First-principles data

1. aqueous-phase reaction of OH⁻ with GeH2(GeH3)-GeH3 (Ge cluster model) that breaks the Ge-Ge bond, no further explicit waters, etchant at 1 mol/L, associative path: ωB97M-V/SMD//B3LYP-D4 (remark: this method missed its lab check; with so few waters the separated reactants lie too high, so the etchant seems too reactive) electronic energy of the reactant complex relative to the separated reactants -7.3 kJ/mol, electronic energy of the first transition state relative to the separated reactants (Ge-O forms) 15.0 kJ/mol, electronic energy of the first intermediate relative to the separated reactants (adduct) 10.8 kJ/mol, electronic energy of the second transition state relative to the separated reactants (Ge-Ge breaks) 40.7 kJ/mol, electronic energy of the second intermediate relative to the separated reactants (with the bond broken and a new group on the center) -3.2 kJ/mol, electronic energy of the third transition state relative to the separated reactants (H transfer) 53.8 kJ/mol
2. water-induced Si–F scission in Si(OH)3-F under aqueous conditions, cluster-continuum, 1 added explicit waters, pure H2O, addition–elimination via an adduct: ωB97M-V/SMD//B3LYP-D4 (remark: this method missed its lab check) electronic energy of the reactant complex relative to the separated reactants -38.4 kJ/mol, electronic energy of the first transition state relative to the separated reactants (Si-O forms) -14.4 kJ/mol, electronic energy of the intermediate relative to the separated reactants (adduct) -18.8 kJ/mol, electronic energy of the second transition state relative to the separated reactants (Si-F breaks and 2 H transfers) 40.1 kJ/mol, electronic energy of the product complex relative to the separated reactants -6.1 kJ/mol
3. aqueous-phase hydrolysis of the Si-Ge linkage by water in the SiH2(GeH3)-GeH3 cluster representing SiGe, direct pathway with no adduct intermediate, in pure water, 4 extra water molecules treated explicitly: ωB97M-V/SMD//B3LYP-D4 (remark: this method missed its lab check) electronic energy of the reactant complex relative to the separated reactants -26.5 kJ/mol, electronic energy of the first transition state relative to the separated reactants (Si-O forms, Si-Ge breaks and H transfer) 63.7 kJ/mol, electronic energy of the intermediate relative to the separated reactants (with the bond broken and a new group on the center) 47.1 kJ/mol, electronic energy of the second transition state relative to the separated reactants (2 H transfers) 67.7 kJ/mol, electronic energy of the product complex relative to the separated reactants -70.3 kJ/mol
4. aqueous Sc-N scission with OH⁻ as the etching species (ScF2(H2O)-NHSc(OH)2(H2O) cluster for ScN), with 3 extra water molecules treated explicitly, 1 mol L⁻¹ etchant, via hydrolysis: ωB97M-V/SMD//B3LYP-D4 (remark: this method missed its lab check; includes the metal's uptake of water; the metal may hold too few waters; forms with a further bridge, which can be much lower, were left out) electronic energy of the reactant complex relative to the separated reactants -193.9 kJ/mol, electronic energy of the transition state relative to the separated reactants (Sc-N breaks and H transfer) -139.9 kJ/mol, electronic energy of the product complex relative to the separated reactants -244.7 kJ/mol
5. rupture of the In–O linkage of In(OH)2(H2O)–OSi(OH)3 (a molecular model of indium silicate) on reaction with H3PO4 in water, 3 extra explicit H2O, [etchant] = 1 M, incoming ligand coordinates to the metal first: ωB97M-V/SMD//B3LYP-D4 (remark: this method missed its lab check; includes the metal's uptake of water; the metal may hold too few waters; forms with a further bridge, which can be much lower, were left out) electronic energy of the reactant complex relative to the separated reactants -150.6 kJ/mol, electronic energy of the first transition state relative to the separated reactants (In-O forms) -135.5 kJ/mol, electronic energy of the first intermediate relative to the separated reactants (with the bond whole and a new group other than water on the metal) -179.2 kJ/mol, electronic energy of the second transition state relative to the separated reactants (2 H transfers) -137.9 kJ/mol, electronic energy of the second intermediate relative to the separated reactants (with the bond whole and a new group other than water on the metal) -161.0 kJ/mol, electronic energy of the third transition state relative to the separated reactants (In-O breaks) -125.4 kJ/mol
6. Si-C bond-breaking step in wet etching of low-k SiCOH (modeled by the Si(OH)3-CH3 cluster) by aqueous OH⁻, 4 extra explicit H2O, [etchant] = 1 M, associative pathway: ωB97M-V/SMD//B3LYP-D4 (remark: this method missed its lab check) electronic energy of the reactant complex relative to the separated reactants -79.2 kJ/mol, electronic energy of the first transition state relative to the separated reactants (Si-O forms) -22.9 kJ/mol, electronic energy of the intermediate relative to the separated reactants (adduct) -49.3 kJ/mol, electronic energy of the second transition state relative to the separated reactants (Si-C breaks and H transfer) 56.1 kJ/mol, electronic energy of the product complex relative to the separated reactants -163.4 kJ/mol
7. the aqueous cleavage of the Ge-Ge bond of GeH-Ge at a corner of a ten-atom cage cut from germanium and capped with H, as on a (111) face (a cluster model of germanium) by HF2⁻, 3 further explicit waters, etchant at 1 mol/L, direct path with no adduct: ωB97M-V/SMD//B3LYP-D4 (remark: this method missed its lab check) electronic energy of the reactant complex relative to the separated reactants -30.8 kJ/mol, electronic energy of the intermediate relative to the separated reactants (with the bond broken and a new group on the center) 86.0 kJ/mol, electronic energy of the second transition state relative to the separated reactants (H transfer) 103.3 kJ/mol, electronic energy of the product complex relative to the separated reactants -5.2 kJ/mol
8. aqueous Sn-O scission with H2PO4⁻ as the etching species (Sn(OH)3-OSn(OH)3 cluster for SnO2), 3 extra explicit H2O, [etchant] = 1 M, incoming ligand coordinates to the metal first: ωB97M-V/SMD//B3LYP-D4 (remark: this method missed its lab check; includes the metal's uptake of water; the metal may hold too few waters; forms with a further bridge, which can be much lower, were left out) electronic energy of the reactant complex relative to the separated reactants -172.0 kJ/mol, electronic energy of the first transition state relative to the separated reactants (Sn-O forms) -157.9 kJ/mol, electronic energy of the intermediate relative to the separated reactants (with the bond whole and a new group other than water on the metal) -208.9 kJ/mol, electronic energy of the product complex relative to the separated reactants -171.2 kJ/mol
9. reaction of HF with SiH2(GeH3)–GeH3 (model compound for SiGe) that cleaves the Si–Ge linkage in aqueous solution, 2 extra explicit H2O, [etchant] = 1 M, associative pathway: ωB97M-V/SMD//B3LYP-D4 (remark: this method missed its lab check) electronic energy of the reactant complex relative to the separated reactants -20.2 kJ/mol, electronic energy of the first transition state relative to the separated reactants (Si-F forms and 2 H transfers) 51.6 kJ/mol, electronic energy of the intermediate relative to the separated reactants (adduct) 51.6 kJ/mol, electronic energy of the second transition state relative to the separated reactants (Si-Ge breaks and H transfer) 56.3 kJ/mol, electronic energy of the product complex relative to the separated reactants -82.4 kJ/mol
10. the aqueous cleavage of the Ga-O bond of Ga(OH)F(H2O)-OGa(OH)2(H2O) (a cluster model of Ga2O3) by HCl, 3 further explicit waters, etchant at 1 mol/L, its parts already together, a path on which the metal first binds the new group: ωB97M-V/SMD//B3LYP-D4 (remark: this method missed its lab check; includes the metal's uptake of water; the metal may hold too few waters; forms with a further bridge, which can be much lower, were left out) electronic energy of the reactant complex relative to the separated reactants -135.6 kJ/mol, electronic energy of the first transition state relative to the separated reactants (Ga-Cl forms) -105.4 kJ/mol, electronic energy of the intermediate relative to the separated reactants (with the bond whole and a new group other than water on the metal) -134.7 kJ/mol, electronic energy of the second transition state relative to the separated reactants (Ga-O breaks) -104.6 kJ/mol
11. attack of OH⁻ on Si(OH)3-OSn(OH)3 (a cluster representing tin silicate) that breaks the Si–O bond in water, 3 extra explicit H2O, [etchant] = 1 M, associative pathway: ωB97M-V/SMD//B3LYP-D4 (remark: this method missed its lab check; includes the metal's uptake of water; the metal may hold too few waters; forms with a further bridge, which can be much lower, were left out) electronic energy of the reactant complex relative to the separated reactants -187.6 kJ/mol, electronic energy of the first transition state relative to the separated reactants (Si-O forms and H transfer) -117.5 kJ/mol, electronic energy of the intermediate relative to the separated reactants (adduct) -152.2 kJ/mol, electronic energy of the second transition state relative to the separated reactants (Si-O breaks) -144.1 kJ/mol, electronic energy of the product complex relative to the separated reactants -175.5 kJ/mol
12. aqueous oxidation of the Ge-Ge bond of Ge(OGeH3)3-GeH3 (a cluster model of germanium under its native oxide) by HO2⁻, stepwise oxidation mechanism, 3 additional explicit waters, etchant concentration 1 mol/L: ωB97M-V/SMD//B3LYP-D4 (remark: this method missed its lab check) electronic energy of the reactant complex relative to the separated reactants -44.0 kJ/mol, electronic energy of the first transition state relative to the separated reactants (Ge-O forms) -41.8 kJ/mol, electronic energy of the intermediate relative to the separated reactants (adduct) -68.9 kJ/mol, electronic energy of the product complex relative to the separated reactants -428.2 kJ/mol